First-principles data

1. (001)-oriented C49 TiSi2 surface, 8.9 Å film: DFT (PBEsol) WF 4.39 eV; vs experiment: TiSi2 (Fddd): work function 4.1 eV